Q: What does G0W0@r2SCAN give for Ge3Se5F2 [P-1]?
A: The one-shot GW band gap is 2.87 eV.